[hybrid DFT (HSE06)] Au3 Ba1 Ga2 in #191: density of states within about 0.4 eV of the Fermi level = 0.394 states/eV per atom
[rev-vdW-DF2] C5 Nb2 Ta8 in #2: density of states within about 0.4 eV of the Fermi level = 0.318 states/eV per atom